half-Heusler ZrNiGe [F-43m], (110) surface, 8.2 Å film by HSEsol+SOC => theoretical VBM–CBM gap 0.32 eV
cubic CuInSn [F-43m], (110) slab, 17.8 Å thick film by GAM (remark: doubtful) => N(E) within ~0.2 eV of EF 0.327 states/eV per atom